Calculated properties

BaTiF6(11-20) (R-3m)/InI(010) (Cmcm) by r2SCAN+rVV10 with HSE06 band edges → VBO (BaTiF6 − InI) -5.86 eV, CBO (BaTiF6 − InI) -0.643 eV